We ran PET-OMAD-S (machine-learned potential) on a two-dimensional structure of GeBi2Se2Te2 (-1% in-plane uniaxial strain perpendicular to the shortest lattice vector) and found that its energy difference ΔE with respect to the unstrained lattice is 0.368 meV/atom and its uniaxial stress as force per unit width (positive for tension) is -0.569 N/m. We ran PBE on ordered Al0.5In1.5O3 (space group R3) (-2% equibiaxial strain in (10-10)) and found that its energy difference ΔE with respect to the unstrained lattice is 8.407 meV/atom and its average in-plane stress (σxx + σyy)/2 (tensile > 0) is -5.466 GPa. We ran PBE on tetragonal ZrO2 (-0.75% equibiaxial strain in (110)) and found that its energy difference ΔE with respect to the unstrained lattice is 1.688 meV/atom and its average in-plane stress (σxx + σyy)/2 (tensile > 0) is -2.806 GPa. When Bi3SbPO4Cl (space group Cm) (+2.4% equibiaxial strain in (001)) is calculated with CHGNet 0.3.0 (machine-learned potential), the energy difference ΔE with respect to the unstrained lattice is 5.014 meV/atom and the average in-plane stress (σxx + σyy)/2 (tensile > 0) is 1.338 GPa. When orthorhombic PVO4 (space group Cmcm) (under uniaxial strain of -2.4% in the [100] direction) is calculated with PET-OMat-S (machine-learned potential) (remark: not the ground state), the energy difference ΔE with respect to the unstrained lattice is 4.405 meV/atom and the σ (uniaxial, tension positive) is -5.181 GPa. When In2AlAs3 (space group P3m1) (-3.6% uniaxial strain along [11-20]) is calculated with PBE, the energy difference ΔE with respect to the unstrained lattice is 8.797 meV/atom and the σ (uniaxial, tension positive) is -2.923 GPa. We ran MACE-MPA-0 (machine-learned potential) on Al2InN3 (space group Cm) (-1.2% equibiaxial strain in (010)) and found that its energy difference ΔE with respect to the unstrained lattice is 3.896 meV/atom and its average in-plane stress (σxx + σyy)/2 (tensile > 0) is -4.173 GPa. When ordered Mg0.25Cd0.25Zn0.5O (space group Pm) (+3% shear deformation between [100] and [010]) is calculated with SevenNet-l3i5 (machine-learned potential), the energy difference ΔE with respect to the unstrained lattice is 1.175 meV/atom and the shear stress component is 0.934 GPa. We ran PET-OMat-S (machine-learned potential) on Ni3FeLi2O8 (space group R-3m) (under uniaxial strain of +1.5% in the [0001] direction) and found that its energy difference ΔE with respect to the unstrained lattice is 1.183 meV/atom and its σ (uniaxial, tension positive) is 2.608 GPa. We ran PBEsol on chalcopyrite CuGaSe2 (space group I-42d) (+1.6% biaxial strain in the (001) plane) and found that its energy difference ΔE with respect to the unstrained lattice is 2.736 meV/atom and its average in-plane stress (σxx + σyy)/2 (tensile > 0) is 1.270 GPa. We ran r2SCAN on a two-dimensional structure of BSb (strained +1% along both in-plane axes) and found that its energy difference ΔE with respect to the unstrained lattice is 4.429 meV/atom and its avg. in-plane σ2D (tension > 0) is 1.294 N/m. When ThMn12-type TiBe12 (+1.5% equibiaxial strain in (100)) is calculated with MACE-MPA-0 (machine-learned potential), the energy difference ΔE with respect to the unstrained lattice is 4.095 meV/atom and the average in-plane stress (σxx + σyy)/2 (tensile > 0) is 4.994 GPa. We ran MACE-MPA-0+D3(BJ) (machine-learned potential) on BiSbTe2 (space group P3m1) (-1.2% uniaxial strain along [1-100]) and found that its energy difference ΔE with respect to the unstrained lattice is 0.521 meV/atom and its σ (uniaxial, tension positive) is -0.417 GPa. When CoFe3 (space group Cmmm) (under uniaxial strain of +3% in the [010] direction, other dimensions fixed) is calculated with PBE (remark: doubtful), the energy difference ΔE with respect to the unstrained lattice is 8.523 meV/atom. When ordered SnS1.25Se0.75 (space group P3m1) (-3% equibiaxial strain in (0001)) is calculated with PBE+D3(BJ), the energy difference ΔE with respect to the unstrained lattice is 20.49 meV/atom and the average in-plane stress (σxx + σyy)/2 (tensile > 0) is -4.712 GPa. When ordered Mg0.5Zn0.5O (space group Pmn2_1) (-1% equibiaxial strain in (001)) is calculated with rigid-ion Morse (force field), the energy difference ΔE with respect to the unstrained lattice is 0.524 meV/atom and the average in-plane stress (σxx + σyy)/2 (tensile > 0) is -0.670 GPa. We ran LDA on ordered PbS0.25Se0.25Te0.5 (space group P2/m) (+5.4% shear deformation between [100] and [010]) and found that its energy difference ΔE with respect to the unstrained lattice is 9.097 meV/atom and its shear stress component is 1.873 GPa. When AlH3 (space group R-3c) (-2.25% biaxial strain in the (10-10) plane, other dimensions held) is calculated with PBE, the energy difference ΔE with respect to the unstrained lattice is 3.092 meV/atom and the average in-plane stress (σxx + σyy)/2 (tensile > 0) is -2.687 GPa. We ran SevenNet-l3i5 (machine-learned potential) on LiAg2 (space group P2/m) (+0.5% uniaxial strain along [010]) and found that its energy difference ΔE with respect to the unstrained lattice is 0.050 meV/atom and its σ (uniaxial, tension positive) is 0.185 GPa. When tetragonal YOCl (space group P4/nmm) (+3.38% shear strain between [001] and [100]) is calculated with LDA, the energy difference ΔE with respect to the unstrained lattice is 2.017 meV/atom and the shear stress component is 1.205 GPa. When BaSi (space group Cmcm) (-1.5% equibiaxial strain in (001)) is calculated with PBE, the energy difference ΔE with respect to the unstrained lattice is 3.461 meV/atom and the average in-plane stress (σxx + σyy)/2 (tensile > 0) is -1.194 GPa. When SiO2 (space group P6_222) (+3% (10-10) biaxial strain, out-of-plane dimension fixed) is calculated with PBEsol, the energy difference ΔE with respect to the unstrained lattice is 22.59 meV/atom and the average in-plane stress (σxx + σyy)/2 (tensile > 0) is 8.679 GPa. When Ti2ZrBa3O9 (space group P4/mmm) (+1.5% shear deformation between [100] and [001]) is calculated with PET-OMat-S (machine-learned potential), the energy difference ΔE with respect to the unstrained lattice is 1.004 meV/atom and the shear stress component is 1.549 GPa. When In2GaAlO6 (space group Cm) (+0.8% uniaxial strain along [010]) is calculated with PET-OMAD-S+D3(BJ) (machine-learned potential), the energy difference ΔE with respect to the unstrained lattice is 0.431 meV/atom and the σ (uniaxial, tension positive) is 1.512 GPa. When perovskite CaCsF3 (+2% equibiaxial strain in (001)) is calculated with PBEsol, the energy difference ΔE with respect to the unstrained lattice is 4.857 meV/atom and the average in-plane stress (σxx + σyy)/2 (tensile > 0) is 2.164 GPa. We ran PET-MAD-S 1.6+D3(BJ) (machine-learned potential) on ordered Mg0.4Cd0.2Zn0.4Te (space group Imm2) (-1.5% equibiaxial strain in (010)) and found that its energy difference ΔE with respect to the unstrained lattice is 3.447 meV/atom and its average in-plane stress (σxx + σyy)/2 (tensile > 0) is -1.167 GPa. We ran PET-OMat-S (machine-learned potential) on alpha-Si3N4 (space group P31c) (+3% shear strain between [1-100] and [0001]) and found that its energy difference ΔE with respect to the unstrained lattice is 3.636 meV/atom and its shear stress component is 3.748 GPa. When CuZrSi2 (space group P4/nmm) (-3% (001) biaxial strain, out-of-plane dimension fixed) is calculated with PET-MAD-S 1.6 (machine-learned potential), the energy difference ΔE with respect to the unstrained lattice is 29.27 meV/atom and the average in-plane stress (σxx + σyy)/2 (tensile > 0) is -10.98 GPa. When AlBNAs (space group R3m) (-0.75% equibiaxial strain in (0001)) is calculated with CHGNet 0.3.0 (machine-learned potential), the energy difference ΔE with respect to the unstrained lattice is 0.635 meV/atom and the average in-plane stress (σxx + σyy)/2 (tensile > 0) is -1.043 GPa. When GeSi5 (space group Pm) (+2.4% shear deformation between [010] and [001]) is calculated with PBEsol, the energy difference ΔE with respect to the unstrained lattice is 2.017 meV/atom and the shear stress component is 1.304 GPa. When Zn6S2Se3Te (space group Cm) (under uniaxial strain of -2.4% in the [010] direction) is calculated with PBEsol, the energy difference ΔE with respect to the unstrained lattice is 3.478 meV/atom and the σ (uniaxial, tension positive) is -2.055 GPa. We ran SevenNet-0 (machine-learned potential) on Mn3Pt (space group P-4m2) (-1.5% biaxial strain in the (001) plane) (remark: doubtful) and found that its energy difference ΔE with respect to the unstrained lattice is 3.572 meV/atom and its average in-plane stress (σxx + σyy)/2 (tensile > 0) is -3.206 GPa.